DFT results

Crystal; Space group; System; Functional; Remark; Result
MnSnZn; P4/nmm, No. 129; -; DFT-PBEsol; "not the ground state; without LO-TO splitting"; top zone-centre optical mode 247 cm^-1
AlCa3; P-6m2, No. 187; -; BEEF-vdW; -; B0 20 GPa
Lu2ZrRh; P4/mmm; -; DFT (LDA); -; "mean density of states in a window of roughly ±0.2 eV centred on EF 1.065 states/eV per atom; average Fermi velocity 2.801 10⁵ m/s"
As2Cl3F5Rb2; P1, No. 1; -; DFT-PBEsol; -; B0 9 GPa
HgLiNbPt; F-43m, No. 216; -; DFT-r2SCAN; -; ΔEf -0.31 eV/atom
CaH6IrLi; F-43m, No. 216; -; DFT (LDA); -; low-frequency dielectric constant 11.1
AlBN2; R3m; +1.5% shear strain between [1-100] and [0001]; DFT-HSE06; -; calculated smallest valence-to-conduction band gap at the same k-point 5.188 eV
Pb5Se6Sr; C2/m, No. 12; -; DFT-PBEsol; doubtful; low-frequency dielectric constant 78.7